{"compound": "triclinic CrMgO3", "space_group": "P-1", "method": "r²SCAN+U", "mean Bader charge (Mg) [e]": 1.76, "mean Bader charge (Cr) [e]": 2.08, "mean Bader charge (O) [e]": -1.28}